{"formula": "Na2Li2ZrO4", "sg": "C2/m", "xc": "DFT (r2SCAN)", "mean distance from Na to its 5 nearest neighbours [Å]": 2.397}